r2SCAN meta-GGA predicts that hexagonal Ba2Sr6Mg in P-6m2 has a spin polarization of the current of 7 %.
r2SCAN+rVV10 predicts that Fr2RbScI6 in Fm-3m has a highest pure quadrupole resonance frequency of iodine of 82.2 MHz.
r2SCAN meta-GGA gives RuSb in Pnma a reflectance at 450 nm of 38 %, a reflectance at 550 nm of 48 %, a reflectance at 633 nm of 47 % and a reflectance at 650 nm of 46 %.
r2SCAN meta-GGA gives hexagonal Ti4C2AsS in P-6m2 a real part of the dielectric function at 633 nm of 1.4 and an ε″(633 nm) of 20.
r2SCAN shifted to the HSE06 gap predicts that BaCuTiSe3 in Cmcm has a long-wavelength index of refraction of 2.80, a high-frequency dielectric constant of 7.85, a refractive index n (λ = 589 nm) of 3.28, a long-wavelength birefringence of 0.414, a birefringence (λ = 589 nm) of 0.827 and a direct absorption edge (α = 1 μm⁻¹) of 1.70 eV.
r2SCAN meta-GGA predicts that tetragonal CoZn3 in I4/mmm has a ρ × λ (worst axis) of 68.2 ×10⁻¹⁶ Ω m².
r2SCAN shifted to the HSE06 gap gives rhombohedral Na3In3IrO8 in R-3m a calculated absorption edge offset above Eg of 0.12 eV, a direct absorption edge (α = 10 μm⁻¹) of 3.61 eV, a direct absorption coefficient at 589 nm of 0.55 per μm and a limiting efficiency of a 0.5-micrometre-thick solar cell based on the direct absorption spectrum of 16.3 %.
r2SCAN+rVV10 predicts that triclinic C17H14O4 in P-1 has an average QTAIM charge of C of 0.21 e, an average QTAIM charge of H of 0.07 e and an average QTAIM charge of O of -1.15 e.